Calculated properties

r2SCAN meta-GGA predicts that GaPt6Y (P4/mmm) has a C11 of 262 GPa, a C12 of 177 GPa, a C13 of 178 GPa, a C33 of 278 GPa, a C44 of 86.9 GPa and a C66 of 74.4 GPa.
r2SCAN meta-GGA predicts that Ga2Mn5Si (I4/mmm) has a L* value of 78, a CIELAB red-green coordinate a* of -1, a CIELAB b* (+ yellow, − blue) of 0.00 and a metric chroma C*ab of 1.
r2SCAN+rVV10 shifted to the HSE06 gap predicts that Sr3CeS7 (Imm2) has a refractive index n (λ → ∞) of 2.41, an ε_inf of 5.83, a refractive index n (λ = 589 nm) of 2.96, an optical birefringence (λ → ∞) of 0.139, a refractive-index anisotropy at 589 nm of 0.236 and a threshold energy for direct absorption of 1 per micrometer of 2.05 eV.
r2SCAN+rVV10 predicts that OsSrNa2Cl8 (P2/m) has a VB1–VB2 splitting in the spin channel of the VBM of 0.45 eV.
HSE06 hybrid DFT predicts that RuNi2Na3O6 (C2/m) has a max. abs. magnetic moment per Ru atom (within atomic spheres) of 1.73 Bohr magnetons and a max. abs. magnetic moment per Ni atom (within atomic spheres) of 1.68 Bohr magnetons.
r2SCAN+rVV10 predicts that C20H20CoN6O10 (P-1) has a N 2p orbital occupancy per atom of 3.0, a band center ε_2p − E_VBM of occupied N states of -6.90 eV, a H 1s orbital occupancy per atom of 0.6 and a band center ε_1s − E_VBM of occupied H states of -7.76 eV.
r2SCAN meta-GGA predicts that RhHf2Sc (Immm) has an average volume per atom of 19.9 Å3/atom.
r2SCAN meta-GGA gives Ru3La5 (P-1) a La 5d orbital occupancy per atom of 2.2, a normalized first moment of the occupied La 5d projected density of states about EF of -1.87 eV, a La 4f orbital occupancy per atom of 0.2, a normalized first moment of the occupied La 4f projected density of states about EF of -1.57 eV, a Ru 4d orbital occupancy per atom of 7.4 and a normalized first moment of the occupied Ru 4d projected density of states about EF of -1.92 eV.
r2SCAN shifted to the HSE06 gap predicts that TiPdF6 (R-3) has a refractive index n (λ → ∞) of 1.69, an ε_inf of 2.85, a refractive index n (λ = 589 nm) of 1.72, an optical birefringence (λ → ∞) of 0.026, a refractive-index anisotropy at 589 nm of 0.031 and an Abbe number of 25.
r2SCAN meta-GGA gives NbBeCaN3 (P2_1/m) an EFG tensor eigenvalue Vzz for Ca of -1.61 ×10²¹ V/m², an EFG asymmetry parameter η at the Ca site of 0.50, a modulus of the calcium nuclear quadrupole coupling e²Qq/h of 1.59 MHz, a max. NQR freq. (Ca) of 0.332 MHz, an EFG tensor eigenvalue Vzz for Be of -0.195 ×10²¹ V/m² and an EFG asymmetry parameter η at the Be site of 0.15.
r2SCAN meta-GGA predicts that Ca3Sn5 (Cmcm) has a R(450 nm) of 59 %, a R(550 nm) of 64 %, a R(633 nm) of 62 % and a R(650 nm) of 62 %.
r2SCAN+rVV10 shifted to the HSE06 gap predicts that C22H30N4O2 (P-1) has a refractive index n (λ → ∞) of 1.99, an ε_inf of 3.96, a refractive index n (λ = 589 nm) of 2.47, an optical birefringence (λ → ∞) of 0.978, a refractive-index anisotropy at 589 nm of 1.974 and a threshold energy for direct absorption of 1 per micrometer of 2.45 eV.